Computed values

Formula & Symmetry & Case & Method & Result \\
\hline
C6F8 & P21/c & - & r2SCAN+D4 & ΔH$_f$ -1.1 eV/atom \\
arsenopyrite-type OsAsS & - & - & r²SCAN & mean atomic volume 16 Å³/atom \\
Ti2Co & Fd-3m & j: 0.0, double counting: fixed, bands: pbesol, kelvin: 600 & PBEsol+DMFT at 600 K with J = 0 eV and a fixed double counting & magnetic-ion contribution to the states at the poorer edge of the DMFT gap (0 if there is no gap or a wide band sets it) 0.00 % \\
AgCuHgSiS$_4$ & I$\bar{4}$, #82 & - & AFQMC on cohesion (with the RPA's size correction) & AFQMC cohesive energy 3.45 eV/atom; fraction of the cohesive energy due to electron correlation 48 % \\
HfMoSi (0 0 1) surface & Pnma, #62 & - & r²SCAN & surface energy σ 2.6 J/m2 \\
Cu$_3$HfSe$_4$ & P$\bar{4}$3m, #215 & - & r²SCAN & V$_{avg}$ (vs. Li, lower cutoff 0.05 V) 1.53 V; specific capacity for lithium down to 0.05 V 313 mAh/g; volume change on Li uptake down to 0.05 V 47 % \\
NiCrTiS4 & Cm & - & r²SCAN & density ρ 4.18 g/cm^3; energy relative to competing phases 29 meV/atom; E$_{coh}$ 4.61 eV/atom; density of states at the Fermi energy 0.16 per eV per atom \\
CaSc$_2$H$_7$ & I4/mmm, #139 & - & r²SCAN & mean atomic volume 9 Å³/atom \\
Tc$_4$Co$_{11}$Ge$_5$ & R$\bar{3}$m, #166 & - & r²SCAN & mean atomic volume 12 Å³/atom \\
LaMnSi & P4/nmm, #129 & - & r²SCAN & ΔH$_f$ -0.6 eV/atom \\
HoMn$_2$Al$_2$C & P4/mmm, #123 & - & r²SCAN & ΔH$_f$ -0.3 eV/atom \\
Zn$_4$Se$_3$S & R3m, #160 & - & r²SCAN & bulk elastic modulus 68 GPa \\